{"compound": "rhombohedral ZnPbTe₂", "space_group": "R3m, No. 160", "system": "biaxial ε_∥ = -1%, (0001) plane", "method": "r2SCAN+D3(BJ)", "lowest Γ-point phonon frequency excluding acoustic modes (imaginary reported as negative) [cm^-1]": 24.27}
{"compound": "Al7P2As3Sb2", "space_group": "R3m", "method": "PET-OMat-S (machine-learned potential)", "remark": "without LO-TO splitting", "highest phonon wavenumber at q = 0 (without LO–TO splitting) [cm^-1]": 421}